Relaxed structures from a DFT study of CH3CHC adsorbed on Rh(100)

They can include metastable forms and reference structures, such as a clean host or a free molecule. Learned potentials proposed many of the starting structures, and made any amorphous part.

A slab (C3H4Rh80), relaxed in rev-vdW-DF2 with the first 48 atoms held:
87
Lattice="10.7803 0 0 0 10.7803 0 0 0 25" pbc="T T F"
Rh 0 0 6
Rh 2.695 0 6
Rh 5.39 0 6
Rh 8.085 0 6
Rh 0 2.695 6
Rh 2.695 2.695 6
Rh 5.39 2.695 6
Rh 8.085 2.695 6
Rh 0 5.39 6
Rh 2.695 5.39 6
Rh 5.39 5.39 6
Rh 8.085 5.39 6
Rh 0 8.085 6
Rh 2.695 8.085 6
Rh 5.39 8.085 6
Rh 8.085 8.085 6
Rh 1.347 1.347 7.906
Rh 4.043 1.347 7.906
Rh 6.738 1.347 7.906
Rh 9.433 1.347 7.906
Rh 1.347 4.043 7.906
Rh 4.043 4.043 7.906
Rh 6.738 4.043 7.906
Rh 9.433 4.043 7.906
Rh 1.347 6.738 7.906
Rh 4.043 6.738 7.906
Rh 6.738 6.738 7.906
Rh 9.433 6.738 7.906
Rh 1.347 9.433 7.906
Rh 4.043 9.433 7.906
Rh 6.738 9.433 7.906
Rh 9.433 9.433 7.906
Rh 0 0 9.811
Rh 2.695 0 9.811
Rh 5.39 0 9.811
Rh 8.085 0 9.811
Rh 0 2.695 9.811
Rh 2.695 2.695 9.811
Rh 5.39 2.695 9.811
Rh 8.085 2.695 9.811
Rh 0 5.39 9.811
Rh 2.695 5.39 9.811
Rh 5.39 5.39 9.811
Rh 8.085 5.39 9.811
Rh 0 8.085 9.811
Rh 2.695 8.085 9.811
Rh 5.39 8.085 9.811
Rh 8.085 8.085 9.811
Rh 1.349 1.349 11.728
Rh 6.739 1.347 11.743
Rh 9.433 1.342 11.734
Rh 4.046 1.355 11.738
Rh 1.355 4.045 11.736
Rh 6.743 4.035 11.731
Rh 9.442 4.034 11.715
Rh 1.346 6.738 11.742
Rh 4.035 6.743 11.73
Rh 6.735 6.736 11.7
Rh 9.436 6.738 11.73
Rh 1.343 9.433 11.734
Rh 4.035 9.441 11.718
Rh 6.739 9.436 11.731
Rh 9.43 9.43 11.735
Rh 4.055 4.056 11.751
Rh 8.096 2.7 13.548
Rh 10.773 5.383 13.55
Rh 2.697 8.096 13.547
Rh 0 -0.001 13.555
Rh 2.697 -0.001 13.553
Rh 2.695 2.695 13.557
Rh 5.395 2.692 13.561
Rh 10.779 2.697 13.553
Rh 2.692 5.393 13.559
Rh 8.086 5.405 13.589
Rh 5.407 8.088 13.585
Rh 8.069 8.07 13.637
Rh 10.775 8.088 13.556
Rh 5.384 10.773 13.551
Rh 8.09 10.775 13.556
Rh 5.371 5.374 13.676
C 6.74 6.73 14.548
C 6.131 6.072 15.653
H 6.668 5.219 16.093
H 4.631 7.574 16.11
C 5.138 6.718 16.584
H 4.376 5.996 16.913
H 5.664 7.084 17.484

A slab (C3H4Rh80), relaxed in rev-vdW-DF2 with the first 48 atoms held:
87
Lattice="10.7803 0 0 0 10.7803 0 0 0 25" pbc="T T F"
Rh 0 0 6
Rh 2.695 0 6
Rh 5.39 0 6
Rh 8.085 0 6
Rh 0 2.695 6
Rh 2.695 2.695 6
Rh 5.39 2.695 6
Rh 8.085 2.695 6
Rh 0 5.39 6
Rh 2.695 5.39 6
Rh 5.39 5.39 6
Rh 8.085 5.39 6
Rh 0 8.085 6
Rh 2.695 8.085 6
Rh 5.39 8.085 6
Rh 8.085 8.085 6
Rh 1.347 1.347 7.906
Rh 4.043 1.347 7.906
Rh 6.738 1.347 7.906
Rh 9.433 1.347 7.906
Rh 1.347 4.043 7.906
Rh 4.043 4.043 7.906
Rh 6.738 4.043 7.906
Rh 9.433 4.043 7.906
Rh 1.347 6.738 7.906
Rh 4.043 6.738 7.906
Rh 6.738 6.738 7.906
Rh 9.433 6.738 7.906
Rh 1.347 9.433 7.906
Rh 4.043 9.433 7.906
Rh 6.738 9.433 7.906
Rh 9.433 9.433 7.906
Rh 0 0 9.811
Rh 2.695 0 9.811
Rh 5.39 0 9.811
Rh 8.085 0 9.811
Rh 0 2.695 9.811
Rh 2.695 2.695 9.811
Rh 5.39 2.695 9.811
Rh 8.085 2.695 9.811
Rh 0 5.39 9.811
Rh 2.695 5.39 9.811
Rh 5.39 5.39 9.811
Rh 8.085 5.39 9.811
Rh 0 8.085 9.811
Rh 2.695 8.085 9.811
Rh 5.39 8.085 9.811
Rh 8.085 8.085 9.811
Rh 1.341 1.339 11.718
Rh 4.043 1.344 11.731
Rh 9.428 1.348 11.734
Rh 6.735 1.351 11.735
Rh 1.339 4.037 11.73
Rh 4.04 4.045 11.7
Rh 6.741 4.042 11.73
Rh 9.431 4.042 11.742
Rh 4.048 6.745 11.731
Rh 6.747 6.746 11.715
Rh 9.44 6.735 11.736
Rh 1.351 9.425 11.737
Rh 4.044 9.434 11.743
Rh 6.738 9.438 11.734
Rh 9.434 9.432 11.728
Rh 1.36 6.725 11.751
Rh 0.002 2.685 13.547
Rh 8.078 5.397 13.55
Rh 5.401 8.08 13.548
Rh 0.002 0.001 13.553
Rh 2.688 0.007 13.551
Rh 5.394 0.005 13.556
Rh 8.085 0.001 13.556
Rh 2.712 2.693 13.585
Rh 5.374 2.711 13.637
Rh 8.08 2.692 13.556
Rh 5.391 5.375 13.589
Rh 10.776 5.387 13.559
Rh 0 8.086 13.557
Rh 2.7 8.088 13.561
Rh 8.084 8.083 13.553
Rh 2.675 5.406 13.677
C 4.045 4.051 14.548
C 3.435 4.709 15.653
H 1.941 3.204 16.116
H 3.973 5.563 16.092
C 2.444 4.064 16.585
H 1.679 4.785 16.91
H 2.97 3.707 17.488
